{"compound": "CrMnTe2", "space_group": "P4/mmm, #123", "method": "PET-OMat-S (machine-learned potential)", "remark": "without LO-TO splitting", "ω_max(Γ) [cm-1]": 163}